DFT results

- Na2PtH6 (Fm-3m), antisite Pt on the Na sublattice (Pt_Na): r2SCAN with HSE06 band edges trap level E_t − E_v (−/2−) 4.38 eV, trap depth E_c − E_t (−/2−) 0.22 eV
- Sc11Nb3O24 (P1), Ti replacing Nb (Ti_Nb), Wyckoff site 1a, x = 0.1, y = 0.58, z = 0.29: r2SCAN with HSE06 band edges (remark: further charges may be stable) trap level E_t − E_v (2+/+) 0.82 eV, trap depth E_c − E_t (2+/+) 3.98 eV, trap level E_t − E_v (+/−) 0.89 eV, trap depth E_c − E_t (+/−) 3.91 eV
- AgSnO(AsO4) (C2/c), N on O's site, site 8f at 0.1 0.21 0.62: DD-RSH-CAM trap level E_t − E_v (+/0) 0.20 eV, donor ionization energy (+/0) 3.77 eV, acceptor ionization energy (0/−) 2.27 eV, trap depth E_c − E_t (0/−) 1.70 eV
- AgZnInTe3 (Cm), N replacing Te (N_Te), Wyckoff site 2a, x = 0.17, y = 0, z = 0.94: r2SCAN+rVV10 with HSE06 band edges acceptor ionization energy (0/−) 0.03 eV, trap depth E_c − E_t (0/−) 0.99 eV
- ceria (CeO2) (Fm-3m), interstitial O: r2SCAN with HSE06 band edges (remark: further charges may be stable) trap level E_t − E_v (2+/0) 1.04 eV, trap depth E_c − E_t (2+/0) 2.47 eV, trap level E_t − E_v (0/2−) 2.17 eV, trap depth E_c − E_t (0/2−) 1.34 eV
- ordered In0.875Al0.125As (F-43m), antisite As on the Al sublattice (As_Al): DD-RSH-CAM (remark: further charges may be stable) trap level E_t − E_v (2+/+) 0.24 eV, trap depth E_c − E_t (2+/+) 0.54 eV, trap level E_t − E_v (+/0) 0.54 eV, donor ionization energy (+/0) 0.25 eV
- LaS2 (Pnma), Br on S's site, site 4c at 0.39 0.25 0.14: DFT-HSE06 trap level E_t − E_v (+/0) 1.29 eV, donor ionization energy (+/0) 0.02 eV
- θ-alumina (C2/m), Mg-vacancy pair (Mg_Al–Vac_Al): PBE0 (remark: the host may rearrange around Mg_Al–v_Al(+1); Mg_Al–v_Al can rearrange into a lower defect) trap level E_t − E_v (+/−) 1.43 eV
- Sr3Ga2P4 (C2/c), Si on Ga's site: DFT-HSE06 trap level E_t − E_v (+/0) 1.60 eV, donor ionization energy (+/0) 0.17 eV, acceptor ionization energy (0/−) 1.63 eV, trap depth E_c − E_t (0/−) 0.15 eV
- InGaZnO4 (P2/m), Li on Zn's site next to Mg on Zn's site, an ordered alloy: PBE0 trap level E_t − E_v (+/0) 0.67 eV, acceptor ionization energy (0/−) 0.98 eV
- ordered CdSnSb0.5P1.5 (C2), Li replacing Cd (Li_Cd): DD-RSH-CAM acceptor ionization energy (0/−) 0.03 eV, trap depth E_c − E_t (0/−) 0.76 eV
- hafnium tetraiodide (C2/c), Zr replacing Hf (Zr_Hf): r2SCAN+rVV10 with HSE06 band edges acceptor ionization energy (0/−) 2.64 eV, trap depth E_c − E_t (0/−) 0.22 eV
- SrLaMgTaO6 (Pc), W replacing Ta (W_Ta): DFT-HSE06 trap level E_t − E_v (+/0) 3.88 eV, donor ionization energy (+/0) 1.92 eV, acceptor ionization energy (0/−) 4.41 eV, trap depth E_c − E_t (0/−) 1.39 eV, trap level E_t − E_v (−/2−) 4.97 eV, trap depth E_c − E_t (−/2−) 0.83 eV
- DyPtSb (F-43m), Se replacing Sb (Se_Sb): r2SCAN with HSE06 band edges (remark: 4f levels left out) trap level E_t − E_v (+/0) 0.77 eV, donor ionization energy (+/0) 0.00 eV
- cubic aluminum phosphide, antisite P on the Al sublattice (P_Al): DD-RSH-CAM trap level E_t − E_v (2+/+) 1.39 eV, trap depth E_c − E_t (2+/+) 1.11 eV, trap level E_t − E_v (+/0) 1.81 eV, donor ionization energy (+/0) 0.70 eV, acceptor ionization energy (0/−) 2.45 eV, trap depth E_c − E_t (0/−) 0.06 eV
- zirconium disulfide (R-3m), H in an interstitial position (H_i): r2SCAN+rVV10 with HSE06 band edges trap level E_t − E_v (+/0) 1.62 eV, donor ionization energy (+/0) 0.02 eV